Simulation summary

O on N's site next to O on N's site in h-BN (P63/mmc) (at the measured lattice, charge +1, spin 1/2, about Cs symmetry, nucleus: N with 3 B at 1.42 to 1.46 Å, 2.89 Å from the atom with the most spin, mean of 2 alike) was studied in DFT-HSE06, where its ¹⁴N Fermi contact hyperfine constant equals 0.29 MHz, its ¹⁴N anisotropic hyperfine constant b (A∥ = a + 2b) equals -0.13 MHz, its ¹⁴N nuclear quadrupole coupling constant equals 0.32 MHz, its quadrupolar asymmetry parameter ηQ equals 0.84, its spin density integrated over the atom's Voronoi cell equals 0.003 electrons and its p contribution to the site's PAW-sphere spin magnetisation equals 0.001 electrons. Within DD-PBE0 on HSE06 geometries, a manganese dopant on a gallium site next to a native nitrogen interstitial (Mn_Ga–N_i) in wurtzite gallium(III) nitride (charge 0, spin 5/2, about C1 symmetry, nucleus: N with 1 N at 1.30 Å, 1 Ga at 1.85 Å and 1 Mn at 1.89 Å, part of the defect, 1.89 Å from the atom with the most spin) (remark: a state with opposed spins is lower; not HSE06's ground state) is found to have a ¹⁴N Fermi contact hyperfine constant of 3.57 MHz, a ¹⁴N anisotropic hyperfine constant b (A∥ = a + 2b) of 6.98 MHz, a ¹⁴N nuclear quadrupole coupling constant of -1.64 MHz and a spin density integrated over the atom's Voronoi cell of 0.519 electrons. Within DD-PBE0 on HSE06 geometries, a scandium dopant on an aluminum site next to a native nitrogen interstitial (Sc_Al–N_i) in wurtzite aluminium nitride (P6_3mc, no. 186) (charge +1, spin 1, about Cs symmetry, nucleus: N with 1 N at 1.26 Å, 1 Al at 1.83 Å and 1 Sc at 2.14 Å, part of the defect and with the most spin) is found to have a ¹⁴N Fermi contact hyperfine constant of 12.2 MHz, a ¹⁴N anisotropic hyperfine constant b (A∥ = a + 2b) of -12.9 MHz, a ¹⁴N nuclear quadrupole coupling constant of -0.93 MHz and a spin density integrated over the atom's Voronoi cell of 0.916 electrons.